Relaxed structures from a DFT study of these cases:
- N on Si's site with added H near the interface of pseudomorphic Si0.75Ge0.25 on Si(001)
- N on Si's site near the interface of pseudomorphic Si0.75Ge0.25 on Si(001)

They can include metastable forms and reference structures, such as a clean host or a free molecule. Learned potentials proposed many of the starting structures, and made any amorphous part.

A periodic cell (Ge30HNSi209, charge -1, net moment 1 μB), relaxed in r2SCAN:
241
Lattice="12.174 0 0 0 12.174 0 0 0 32.9198" pbc="T T T"
Si 7.9 0.619 0.707
Si 11.548 1.866 0.724
Si 3.023 3.051 0.731
Si 6.668 4.301 0.712
Ge 10.329 5.485 0.744
Si 1.812 6.715 0.736
Si 5.454 7.946 0.723
Ge 9.104 9.153 0.739
Ge 0.596 10.338 0.733
Si 4.251 11.584 0.734
Si 3.64 1.234 2.104
Ge 7.29 2.458 2.111
Si 10.947 3.64 2.142
Si 2.385 4.874 2.078
Si 6.092 6.13 2.071
Si 9.729 7.323 2.144
Si 1.218 8.515 2.148
Si 4.841 9.759 2.107
Si 8.458 11.003 2.111
Ge 12.14 0.049 2.152
Ge 4.227 5.532 3.444
Si 1.845 0.632 3.498
Si 5.447 1.814 3.49
Si 9.139 3.035 3.519
Si 0.588 4.292 3.485
Si 7.891 6.722 3.468
Si 11.555 7.921 3.499
Si 3.031 9.189 3.51
Si 6.654 10.383 3.474
Ge 10.239 11.618 3.579
Si 7.291 8.552 4.797
Si 6.084 0.022 4.869
Ge 1.184 2.447 4.899
Ge 4.836 3.664 4.876
Ge 8.498 4.879 4.887
Si 12.146 6.095 4.873
Si 3.598 7.353 4.855
Si 10.954 9.737 4.859
Si 2.482 11.037 4.896
Si 9.604 1.283 5.018
Si 1.796 6.708 6.223
Ge 5.47 7.95 6.202
Ge 9.117 9.113 6.233
Ge 0.616 10.392 6.241
Si 11.504 1.834 6.294
Si 3.016 3.068 6.302
Si 6.65 4.278 6.285
Si 10.354 5.465 6.276
Si 4.288 11.717 6.286
Si 7.715 0.766 6.397
Si 2.379 4.9 7.612
Si 6.045 6.113 7.595
Si 9.7 7.259 7.634
Si 1.206 8.517 7.592
Ge 4.896 9.835 7.618
Ge 8.535 11.034 7.627
Si 0.061 0.063 7.661
Si 3.851 1.396 7.738
Si 10.877 3.627 7.666
Si 6.863 2.578 7.9
N 5.227 2.119 8.633
Si 4.243 5.439 8.939
Si 1.942 0.667 8.992
Si 9.006 2.974 9.002
Si 0.574 4.242 8.999
Si 7.886 6.619 8.978
Ge 11.554 7.908 9.006
Ge 3.024 9.137 9
Si 6.736 10.362 9.026
Si 10.412 11.589 9.026
H 6.532 3.839 9.061
Si 5.091 3.467 9.914
Si 9.74 1.207 10.373
Si 1.269 2.443 10.361
Si 8.495 4.816 10.371
Si 0.034 6.063 10.38
Ge 3.669 7.24 10.397
Ge 7.324 8.484 10.38
Si 10.965 9.759 10.407
Si 2.404 10.986 10.369
Ge 6.159 12.165 10.44
Si 3.217 2.991 11.549
Ge 11.605 1.782 11.736
Si 6.652 4.161 11.672
Ge 10.332 5.495 11.727
Si 7.99 0.602 11.815
Si 1.831 6.639 11.78
Si 5.511 7.832 11.785
Si 9.152 9.143 11.775
Si 0.63 10.329 11.758
Ge 4.243 11.546 11.771
Si 2.543 4.776 13.031
Si 3.63 1.243 13.093
Si 7.344 2.44 13.118
Si 6.098 5.984 13.108
Si 9.715 7.317 13.132
Si 1.259 8.498 13.108
Ge 10.982 3.644 13.163
Ge 4.9 9.667 13.179
Si 8.556 10.94 13.166
Si 0.029 12.119 13.155
Si 0.721 4.22 14.448
Si 1.86 0.563 14.487
Ge 5.489 1.805 14.498
Si 9.117 3.054 14.524
Si 4.276 5.441 14.492
Si 7.908 6.66 14.487
Ge 11.575 7.924 14.497
Si 3.033 9.077 14.544
Si 6.746 10.33 14.544
Si 10.383 11.528 14.52
Ge 9.738 1.202 15.897
Ge 1.253 2.399 15.892
Si 4.889 3.655 15.898
Si 8.532 4.868 15.89
Ge 0.066 6.031 15.877
Si 3.672 7.257 15.884
Si 7.326 8.484 15.88
Si 10.971 9.743 15.921
Si 2.451 10.927 15.879
Si 6.095 12.133 15.905
Si 5.496 7.89 17.245
Si 7.894 0.576 17.285
Si 11.579 1.813 17.293
Si 3.093 3.033 17.282
Si 6.713 4.254 17.259
Si 10.361 5.443 17.257
Si 1.88 6.676 17.289
Si 9.143 9.102 17.259
Si 0.631 10.34 17.265
Si 4.266 11.535 17.258
Si 3.674 1.194 18.63
Si 7.31 2.422 18.629
Si 10.965 3.636 18.642
Si 2.459 4.847 18.648
Si 6.102 6.074 18.627
Si 9.765 7.279 18.62
Si 1.241 8.51 18.628
Si 4.88 9.712 18.621
Si 8.526 10.925 18.632
Si 0.016 12.157 18.639
Si 1.842 0.598 19.997
Si 5.491 1.811 20
Si 9.135 3.026 19.998
Si 0.62 4.25 20
Si 4.282 5.466 20.004
Si 7.931 6.682 19.987
Si 11.584 7.899 19.988
Si 3.059 9.117 19.997
Si 6.7 10.325 19.995
Si 10.355 11.546 19.992
Si 9.745 1.199 21.358
Si 1.226 2.422 21.361
Si 4.88 3.638 21.365
Si 8.528 4.856 21.358
Si 0.011 6.077 21.36
Si 3.663 7.292 21.364
Si 7.315 8.504 21.359
Si 10.966 9.723 21.356
Si 2.448 10.945 21.36
Si 6.098 12.157 21.359
Si 7.92 0.595 22.724
Si 11.57 1.816 22.721
Si 3.049 3.037 22.725
Si 6.704 4.251 22.727
Si 10.354 5.47 22.721
Si 1.834 6.689 22.726
Si 5.488 7.903 22.726
Si 9.138 9.12 22.723
Si 0.616 10.34 22.72
Si 4.269 11.558 22.725
Si 3.655 1.211 24.088
Si 7.309 2.424 24.088
Si 10.959 3.645 24.086
Si 2.437 4.863 24.089
Si 6.091 6.077 24.09
Si 9.742 7.295 24.088
Si 1.22 8.516 24.088
Si 4.875 9.732 24.087
Si 8.527 10.947 24.09
Si 0.002 12.166 24.086
Si 3.045 9.13 25.45
Si 1.825 0.608 25.45
Si 5.479 1.823 25.451
Si 9.132 3.039 25.451
Si 0.608 4.26 25.452
Si 4.261 5.475 25.452
Si 7.915 6.692 25.453
Si 11.566 7.911 25.451
Si 6.697 10.344 25.453
Si 10.35 11.563 25.454
Si 9.739 1.218 26.819
Si 1.215 2.435 26.816
Si 4.867 3.649 26.815
Si 8.518 4.864 26.817
Si 12.17 6.086 26.817
Si 3.649 7.304 26.813
Si 7.302 8.519 26.817
Si 10.954 9.738 26.817
Si 2.433 10.957 26.814
Si 6.083 12.172 26.816
Si 7.905 0.613 28.178
Si 11.563 1.834 28.184
Si 3.04 3.048 28.18
Si 6.688 4.262 28.181
Si 10.341 5.479 28.18
Si 1.822 6.702 28.179
Si 5.471 7.915 28.177
Si 9.125 9.136 28.18
Si 0.606 10.352 28.178
Si 4.253 11.571 28.181
Si 12.17 0.006 29.542
Si 3.643 1.225 29.547
Si 7.293 2.437 29.546
Si 2.428 4.877 29.543
Si 6.072 6.09 29.543
Si 9.725 7.307 29.54
Si 1.211 8.529 29.544
Si 4.859 9.742 29.539
Si 8.513 10.966 29.544
Si 10.951 3.661 29.553
Si 1.815 0.62 30.912
Si 5.464 1.838 30.916
Si 9.117 3.05 30.909
Si 0.606 4.277 30.914
Si 4.245 5.491 30.915
Si 7.893 6.708 30.902
Si 11.551 7.919 30.897
Si 3.036 9.14 30.911
Si 6.68 10.362 30.902
Si 10.341 11.583 30.904
Si 10.938 9.746 32.245
Si 6.073 0.009 32.276
Si 9.732 1.23 32.279
Si 1.205 2.447 32.279
Si 4.846 3.665 32.283
Si 8.485 4.877 32.259
Si 0.005 6.112 32.272
Si 3.635 7.317 32.285
Si 7.263 8.531 32.26
Si 2.447 10.975 32.271

A periodic cell (Ge30HNSi209, charge +1, net moment 1 μB), relaxed in r2SCAN:
241
Lattice="12.174 0 0 0 12.174 0 0 0 32.9198" pbc="T T T"
Si 7.906 0.617 0.692
Si 11.554 1.869 0.71
Si 3.028 3.054 0.716
Si 6.674 4.305 0.694
Ge 10.336 5.489 0.73
Si 1.819 6.722 0.725
Si 5.46 7.951 0.707
Ge 9.11 9.15 0.724
Ge 0.607 10.336 0.716
Si 4.257 11.586 0.72
Si 6.101 6.136 2.05
Ge 12.16 0.051 2.127
Si 3.645 1.237 2.086
Ge 7.301 2.461 2.088
Si 10.958 3.645 2.126
Si 2.389 4.877 2.06
Si 9.738 7.325 2.131
Si 1.227 8.522 2.139
Si 4.847 9.763 2.093
Si 8.465 11.001 2.094
Ge 4.23 5.55 3.414
Si 1.857 0.634 3.487
Si 5.457 1.823 3.462
Si 9.146 3.04 3.497
Si 0.597 4.297 3.472
Si 7.895 6.725 3.45
Si 11.565 7.922 3.485
Si 3.043 9.198 3.503
Si 6.664 10.374 3.458
Ge 10.264 11.604 3.543
Si 6.085 0.024 4.835
Ge 4.841 3.679 4.834
Si 3.599 7.356 4.842
Si 7.296 8.547 4.789
Si 10.972 9.74 4.843
Ge 1.192 2.449 4.885
Ge 8.512 4.884 4.868
Si 12.152 6.097 4.858
Si 2.492 11.048 4.892
Si 9.663 1.282 4.965
Si 1.794 6.724 6.209
Ge 5.469 7.946 6.19
Ge 9.132 9.108 6.208
Ge 0.627 10.399 6.234
Si 7.789 0.685 6.308
Si 11.521 1.841 6.292
Si 3.025 3.125 6.268
Si 6.642 4.301 6.253
Si 10.357 5.477 6.26
Si 4.316 11.724 6.284
Si 10.861 3.638 7.645
Si 2.359 4.918 7.602
Si 6.057 6.113 7.601
Si 9.713 7.268 7.621
Si 1.206 8.525 7.585
Ge 4.898 9.829 7.618
Ge 8.568 11.008 7.63
Si 0.08 0.07 7.653
Si 3.819 1.443 7.681
Si 7.028 2.495 7.69
N 5.338 2.213 8.692
Si 4.231 5.455 8.922
Si 1.958 0.683 9.006
Si 8.987 2.994 9.011
Si 0.554 4.254 8.994
Si 7.9 6.632 8.964
Ge 11.556 7.919 9.001
Ge 3.023 9.135 8.993
Si 6.758 10.314 9.009
Si 10.432 11.593 9.027
H 5.613 1.389 9.288
Si 4.895 3.542 10.112
Si 9.724 1.202 10.366
Si 1.237 2.453 10.354
Si 8.492 4.839 10.355
Si 0.02 6.073 10.378
Ge 3.666 7.247 10.405
Ge 7.338 8.463 10.395
Si 10.968 9.762 10.41
Si 2.408 10.98 10.367
Ge 6.215 11.959 10.585
Si 3.113 2.992 11.646
Si 6.665 4.157 11.642
Ge 11.584 1.788 11.741
Ge 10.329 5.494 11.734
Si 1.816 6.65 11.779
Si 5.507 7.837 11.786
Si 9.161 9.142 11.781
Si 0.628 10.336 11.76
Ge 4.212 11.515 11.814
Si 8.017 0.587 11.851
Si 3.632 1.226 13.132
Si 7.327 2.432 13.114
Si 2.507 4.818 13.08
Si 6.082 5.982 13.096
Si 9.711 7.314 13.139
Si 1.252 8.505 13.113
Ge 10.969 3.646 13.171
Ge 4.895 9.643 13.218
Si 8.568 10.919 13.196
Si 0.02 12.122 13.155
Si 1.839 0.568 14.502
Ge 5.488 1.811 14.519
Si 9.101 3.062 14.525
Si 0.692 4.225 14.477
Si 4.274 5.446 14.506
Si 7.9 6.652 14.484
Ge 11.57 7.925 14.504
Si 10.388 11.531 14.539
Si 3.016 9.072 14.564
Si 6.745 10.329 14.562
Ge 9.725 1.207 15.9
Ge 1.243 2.403 15.908
Si 4.883 3.661 15.913
Si 8.523 4.871 15.897
Ge 0.054 6.042 15.897
Si 3.669 7.259 15.901
Si 7.318 8.475 15.886
Si 10.97 9.742 15.932
Si 2.442 10.931 15.89
Si 6.093 12.133 15.919
Si 7.889 0.581 17.296
Si 11.565 1.819 17.301
Si 3.086 3.038 17.293
Si 6.708 4.26 17.27
Si 10.35 5.449 17.268
Si 1.875 6.678 17.301
Si 5.491 7.894 17.258
Si 9.137 9.101 17.262
Si 0.625 10.344 17.277
Si 4.259 11.541 17.265
Si 3.669 1.199 18.638
Si 7.306 2.428 18.637
Si 6.097 6.079 18.638
Si 9.758 7.286 18.629
Si 1.239 8.514 18.637
Si 4.876 9.719 18.628
Si 8.521 10.927 18.636
Si 0.007 12.163 18.644
Si 10.958 3.643 18.65
Si 2.455 4.852 18.659
Si 1.835 0.604 20
Si 5.486 1.817 20.006
Si 9.13 3.033 20.005
Si 0.615 4.255 20.006
Si 4.277 5.472 20.012
Si 7.926 6.688 19.996
Si 11.58 7.904 19.994
Si 3.056 9.123 20.004
Si 6.697 10.332 20
Si 10.349 11.549 19.996
Si 9.741 1.204 21.361
Si 1.222 2.429 21.365
Si 4.877 3.643 21.37
Si 8.525 4.863 21.363
Si 0.008 6.084 21.365
Si 3.661 7.299 21.369
Si 7.311 8.511 21.363
Si 10.963 9.729 21.36
Si 2.443 10.953 21.363
Si 6.095 12.164 21.363
Si 7.917 0.601 22.726
Si 11.566 1.821 22.722
Si 3.046 3.043 22.727
Si 6.701 4.257 22.729
Si 10.352 5.477 22.723
Si 1.831 6.695 22.728
Si 5.485 7.909 22.729
Si 9.135 9.127 22.725
Si 0.613 10.346 22.722
Si 4.266 11.564 22.726
Si 3.654 1.217 24.088
Si 7.308 2.43 24.088
Si 10.958 3.65 24.085
Si 2.436 4.869 24.089
Si 6.089 6.084 24.091
Si 9.741 7.302 24.088
Si 1.219 8.523 24.088
Si 4.873 9.739 24.087
Si 8.525 10.953 24.09
Si 0.001 12.172 24.086
Si 1.825 0.613 25.448
Si 5.478 1.828 25.449
Si 9.132 3.045 25.449
Si 0.607 4.264 25.449
Si 11.565 7.916 25.45
Si 3.044 9.135 25.448
Si 4.261 5.48 25.45
Si 7.915 6.697 25.451
Si 6.696 10.35 25.45
Si 10.349 11.569 25.452
Si 6.083 0.003 26.812
Si 9.739 1.223 26.815
Si 1.216 2.441 26.812
Si 4.868 3.654 26.811
Si 8.519 4.87 26.813
Si 12.171 6.091 26.813
Si 3.649 7.309 26.809
Si 7.303 8.525 26.812
Si 10.955 9.743 26.813
Si 2.433 10.962 26.81
Si 7.907 0.617 28.172
Si 11.564 1.838 28.178
Si 3.041 3.053 28.174
Si 6.69 4.266 28.175
Si 10.342 5.483 28.174
Si 1.823 6.705 28.173
Si 5.473 7.919 28.17
Si 9.126 9.14 28.174
Si 0.607 10.356 28.172
Si 4.254 11.575 28.174
Si -0.001 0.009 29.535
Si 3.646 1.229 29.539
Si 7.296 2.441 29.538
Si 10.954 3.665 29.545
Si 2.431 4.881 29.535
Si 6.074 6.094 29.534
Si 9.728 7.311 29.532
Si 1.214 8.533 29.535
Si 4.863 9.746 29.53
Si 8.516 10.97 29.536
Si 1.819 0.623 30.902
Si 5.468 1.841 30.905
Si 9.121 3.052 30.899
Si 0.61 4.281 30.904
Si 4.249 5.494 30.904
Si 7.897 6.71 30.891
Si 11.555 7.922 30.887
Si 3.041 9.142 30.899
Si 6.684 10.365 30.891
Si 10.344 11.584 30.894
Si 8.492 4.88 32.246
Si 7.268 8.534 32.246
Si 10.944 9.749 32.234
Si 6.077 0.012 32.263
Si 9.737 1.232 32.268
Si 1.21 2.451 32.266
Si 4.85 3.668 32.269
Si 0.011 6.118 32.261
Si 3.64 7.321 32.273
Si 2.455 10.978 32.256

A periodic cell (Ge30HNSi209, charge +1, net moment 1 μB), relaxed in r2SCAN:
241
Lattice="12.174 0 0 0 12.174 0 0 0 32.9198" pbc="T T T"
Si 7.93 0.566 0.694
Si 11.577 1.829 0.709
Si 3.053 3.003 0.716
Si 6.699 4.253 0.698
Ge 10.373 5.437 0.74
Si 1.843 6.651 0.711
Si 5.486 7.888 0.705
Ge 9.137 9.081 0.731
Ge 0.645 10.281 0.701
Si 4.281 11.536 0.72
Ge 0.033 0.003 2.099
Si 3.673 1.188 2.09
Ge 7.328 2.411 2.094
Si 11.003 3.601 2.149
Si 2.416 4.818 2.068
Si 6.12 6.075 2.063
Si 1.241 8.445 2.111
Si 4.866 9.698 2.08
Si 8.494 10.938 2.085
Si 9.754 7.254 2.159
Ge 4.261 5.462 3.432
Si 6.693 10.289 3.438
Si 1.884 0.584 3.486
Si 5.491 1.756 3.468
Si 9.181 2.99 3.497
Si 0.657 4.221 3.513
Si 7.914 6.625 3.484
Si 11.604 7.848 3.489
Si 3.055 9.093 3.465
Ge 10.329 11.524 3.494
Si 3.612 7.274 4.84
Si 7.307 8.466 4.796
Si 11.004 9.676 4.833
Si 2.484 10.936 4.818
Si 6.125 12.11 4.809
Si 9.766 1.206 4.892
Ge 4.876 3.601 4.869
Ge 8.498 4.779 4.938
Si 0.011 6.032 4.881
Ge 1.293 2.387 4.958
Si 7.928 0.57 6.184
Si 1.837 6.634 6.242
Ge 5.493 7.799 6.195
Ge 9.168 9.025 6.188
Ge 0.651 10.346 6.23
Si 4.304 11.548 6.168
Si 11.563 1.798 6.291
Si 10.378 5.413 6.269
Si 3.164 2.972 6.391
Si 6.652 4.1 6.367
Si 6.058 5.986 7.649
Si 9.725 7.212 7.623
Si 1.227 8.475 7.589
Ge 4.909 9.721 7.563
Ge 8.62 10.94 7.581
Si 0.131 0.045 7.656
Si 4.048 1.147 7.696
Si 7.051 2.138 7.69
Si 10.862 3.589 7.661
Si 2.42 4.827 7.653
N 5.679 1.262 8.449
Si 6.758 10.317 8.925
Si 2.031 0.685 8.986
Si 8.951 2.952 8.992
Si 0.559 4.239 9.004
Si 4.221 5.482 9.029
Si 7.892 6.631 8.972
Ge 11.56 7.908 9
Ge 3.021 9.168 8.995
Si 10.453 11.59 9.008
H 5.191 2.646 9.859
Ge 6.08 0.128 10.053
Si 9.748 1.221 10.352
Si 1.285 2.47 10.361
Si 8.447 4.83 10.358
Si 0.014 6.074 10.385
Ge 3.639 7.318 10.424
Ge 7.314 8.506 10.368
Si 10.959 9.768 10.399
Si 2.373 11.011 10.363
Si 4.792 3.852 10.6
Ge 4.245 11.71 11.64
Si 7.874 0.711 11.655
Ge 11.603 1.82 11.726
Ge 10.298 5.518 11.72
Si 6.686 4.377 11.842
Si 1.787 6.709 11.798
Si 5.491 7.932 11.792
Si 9.13 9.19 11.76
Si 0.602 10.37 11.759
Si 2.97 3.15 11.853
Si 3.602 1.296 13.132
Si 7.298 2.497 13.103
Si 9.686 7.368 13.127
Si 1.226 8.566 13.12
Ge 4.892 9.826 13.11
Si 8.46 11.038 13.068
Si 12.169 12.165 13.148
Ge 10.95 3.683 13.165
Si 2.393 4.946 13.216
Si 6.092 6.169 13.216
Si 1.822 0.6 14.499
Ge 5.467 1.869 14.515
Si 9.082 3.093 14.516
Si 4.251 5.534 14.546
Ge 11.541 7.98 14.5
Si 3.031 9.176 14.503
Si 6.723 10.411 14.526
Si 10.305 11.604 14.461
Si 0.604 4.306 14.555
Si 7.915 6.767 14.554
Si 6.073 0.02 15.912
Ge 9.704 1.251 15.895
Ge 1.222 2.447 15.906
Si 4.863 3.72 15.916
Si 8.503 4.918 15.894
Ge 12.159 6.122 15.945
Si 3.653 7.367 15.892
Si 7.307 8.588 15.905
Si 10.908 9.819 15.886
Si 2.421 10.979 15.888
Si 0.584 10.391 17.245
Si 7.872 0.627 17.296
Si 11.55 1.851 17.299
Si 3.068 3.083 17.289
Si 6.692 4.305 17.27
Si 10.303 5.497 17.299
Si 1.856 6.751 17.29
Si 5.479 7.963 17.26
Si 9.122 9.178 17.278
Si 4.244 11.587 17.261
Si 12.163 0.024 18.641
Si 3.654 1.243 18.635
Si 7.29 2.472 18.637
Si 10.94 3.679 18.65
Si 2.438 4.908 18.641
Si 6.079 6.131 18.63
Si 9.72 7.342 18.64
Si 1.201 8.57 18.628
Si 4.858 9.773 18.636
Si 8.506 10.987 18.653
Si 1.825 0.633 19.995
Si 5.475 1.849 20.004
Si 9.12 3.061 20.007
Si 0.607 4.29 19.995
Si 4.264 5.508 20.002
Si 7.901 6.728 20.003
Si 11.559 7.937 19.994
Si 3.033 9.162 19.996
Si 6.684 10.369 20.008
Si 10.342 11.586 20.006
Si 6.083 0.023 21.367
Si 9.733 1.236 21.368
Si 1.214 2.459 21.356
Si 4.866 3.676 21.363
Si 8.513 4.894 21.36
Si 12.169 6.111 21.359
Si 3.642 7.332 21.359
Si 7.291 8.545 21.371
Si 10.949 9.757 21.364
Si 2.43 10.983 21.364
Si 7.913 0.619 22.73
Si 11.566 1.842 22.722
Si 3.042 3.06 22.722
Si 6.695 4.274 22.726
Si 10.346 5.493 22.721
Si 1.823 6.711 22.723
Si 5.47 7.928 22.728
Si 9.127 9.143 22.728
Si 0.607 10.362 22.723
Si 4.26 11.582 22.727
Si 12.171 0.013 24.086
Si 3.649 1.233 24.086
Si 7.303 2.446 24.087
Si 10.955 3.665 24.085
Si 2.431 4.883 24.085
Si 6.082 6.099 24.087
Si 9.737 7.314 24.087
Si 1.215 8.535 24.087
Si 4.866 9.754 24.089
Si 8.52 10.967 24.092
Si 1.827 0.614 25.448
Si 5.481 1.829 25.448
Si 9.134 3.045 25.448
Si 0.61 4.265 25.448
Si 4.262 5.48 25.447
Si 7.915 6.697 25.448
Si 11.567 7.916 25.449
Si 3.045 9.135 25.449
Si 6.697 10.35 25.451
Si 10.351 11.57 25.451
Si 6.086 0.001 26.812
Si 9.741 1.22 26.814
Si 1.217 2.438 26.812
Si 4.87 3.652 26.809
Si 8.521 4.868 26.81
Si 0.001 6.089 26.812
Si 3.654 7.306 26.808
Si 7.308 8.521 26.81
Si 10.959 9.741 26.812
Si 2.436 10.961 26.811
Si 7.917 0.601 28.174
Si 11.572 1.819 28.177
Si 3.051 3.036 28.171
Si 6.7 4.249 28.172
Si 10.352 5.467 28.172
Si 1.834 6.689 28.17
Si 5.487 7.9 28.168
Si 9.137 9.125 28.174
Si 0.617 10.341 28.172
Si 4.265 11.558 28.175
Si 3.656 1.211 29.539
Si 7.305 2.423 29.539
Si 10.961 3.644 29.541
Si 2.442 4.862 29.531
Si 6.089 6.072 29.534
Si 9.741 7.292 29.53
Si 1.228 8.514 29.533
Si 4.879 9.725 29.528
Si 8.527 10.951 29.538
Si 0.008 12.163 29.537
Si 1.836 0.591 30.901
Si 5.484 1.807 30.906
Si 9.137 3.021 30.9
Si 0.625 4.245 30.896
Si 4.268 5.457 30.899
Si 7.92 6.673 30.893
Si 11.576 7.889 30.884
Si 3.065 9.104 30.894
Si 6.703 10.329 30.895
Si 10.36 11.55 30.899
Si 7.288 8.492 32.248
Si 10.962 9.708 32.237
Si 2.481 10.939 32.246
Si 9.754 1.2 32.27
Si 1.227 2.419 32.264
Si 4.869 3.633 32.27
Si 8.516 4.844 32.256
Si 0.027 6.076 32.253
Si 3.659 7.277 32.268
Si 6.095 12.151 32.266
